DFT results

| crystal | symmetry | system | theory | calculated smallest direct gap [eV] | measured |
|---|---|---|---|---|---|
| Sb4S3Te3 | C2/m | (010) face, 8.2 Å thin film | HSE06+D3(BJ) | 2.033 | - |
| Ga2SeS | P3m1 | nanosheet, 1L nanosheet | GGA-PBEsol | 2.271 | - |
| InGaSb2 | P3m1 | (11-20) face, 9.1 Å thin film | TPSS | 1.071 | bulk Ga0.5In0.5Sb (alloy, F-43m): band gap = 0.34 eV |
| In2GaAs3 | - | (11-20)-oriented film, t_film ≈ 11 Å, surface ∥ parent {110}_cubic | HSE06@PBE | 1.154 | - |